First-principles data

Calculations on LaMg3Cu in P21/m with r2SCAN yield an atomic volume of 23.6 Å3/atom.
Calculations on Sr2Pt8P in Amm2 with r2SCAN yield an atomic volume of 18.6 Å3/atom.